Calculated properties

[LDA on r2SCAN geometries] Nb (Im-3m), coherent twin boundary on (112), after sliding sideways from the ideal structure, under 2% tensile biaxial strain in the plane (remark: not checked against measurements): fault energy = 275 mJ/m²
[r2SCAN-D4//ωB97X-D3(BJ)] gaseous TaHF⁻, triplet, anion of: fluorohydridotantalum (remark: the singlet is spin-contaminated, so the true gap is probably about twice this): electronic energy of the singlet relative to the triplet = -0.01 eV